First-principles data

We ran HSE06@PBE on Cd5HgS6 (P3m1, no. 156) ([0001]–[11-20] shear strain: +3.38%) and found that its theoretical band gap E_g is 1.54 eV.
When B3 AlAs (ε_biax = -4.5% in the (001) plane, all other strains zero) is calculated with GW (G0W0 from PBE), the theoretical band gap E_g is 1.80 eV. In experiments on unstrained AlAs (zinc blende, F-43m), the band gap is 2.15 eV (300 K, indirect).
We ran DFT-PBE on Hg3InGa2C3 (P-62m, no. 189) and found that its theoretical band gap E_g is 0.00 eV.
We ran DFT-PBEsol on WGePbO6 (P2) (on the lattice of ZrGePbO6) and found that its theoretical band gap E_g is 2.97 eV.